Sc2RuSi2 (C2/m, no. 12), (010)-oriented surface, terminated by Sc2RuSi2 over Sc2RuSi2 by r²SCAN → half the trace of the surface stress tensor (tensile positive) 1.3 N/m
NiAs-type IrSn (P63/mmc, no. 194), (0001)-oriented surface, terminated by a half-occupied layer of Ir over Sn by r²SCAN → half the trace of the surface stress tensor (tensile positive) 0.4 N/m
Y3Mg5 (Cmmm, no. 65), (110)-oriented surface, terminated by a half-occupied layer of Mg over YMg by r²SCAN → half the trace of the surface stress tensor (tensile positive) 0.4 N/m
BaSrTa2O7 (Immm), (001) surface, ending in Ba over 2 O by r²SCAN → half the trace of the surface stress tensor (tensile positive) -1.2 N/m
tin(II) oxide (Pmn21, no. 31), (120)-oriented surface, terminated by O over Sn by r2SCAN+rVV10 → half the trace of the surface stress tensor (tensile positive) 0.2 N/m
Cr3SnN (P-4m2), (110) surface, ending in half a plane of Cr over CrSnN by r²SCAN → half the trace of the surface stress tensor (tensile positive) 1.1 N/m
In6SbO12 (R-3, no. 148), (21-34)-oriented surface, terminated by InO3 (out of In4SbO6) over InO (out of InO3), 2 O (out of InO3), In3SbO3 (out of In4SbO6) and InO3 by r²SCAN → half the trace of the surface stress tensor (tensile positive) 0.3 N/m
lanthanum monoiodide (P63/mmc, no. 194), (0001)-oriented surface, terminated by a half-occupied layer of I over La by r2SCAN+rVV10 → half the trace of the surface stress tensor (tensile positive) 0.4 N/m
CuNiF5 (P-1, no. 2), (001)-oriented surface, terminated by a half-occupied layer of NiF over F by r²SCAN → half the trace of the surface stress tensor (tensile positive) 0.6 N/m
CrB-type HfPt, (010)-oriented surface, terminated by Hf over Pt by r²SCAN → half the trace of the surface stress tensor (tensile positive) 1.9 N/m
2-MnP4 (P-1), (010) surface, ending in P over P and Mn by r²SCAN → half the trace of the surface stress tensor (tensile positive) 1.3 N/m
wurtzstannite Cu2MnGeS4, (110)-oriented surface, terminated by MnS over CuS by r²SCAN → half the trace of the surface stress tensor (tensile positive) -0.4 N/m